First-principles data

Task: estimate the r2SCAN + SOC result for K4H2S [I41/amd].
Answer: r2SCAN gap with the coupling 3.72 eV